Simulation summary

According to RPA@r²SCAN, monoclinic Te4AsP3Se2 (No. 8) (remark: doubtful: the cell and its end members may not have kept one structure) has an energy relative to the composition-weighted average of Te2As2Se and Te2P2Se in their R-3m forms of -10.70 meV atom⁻¹.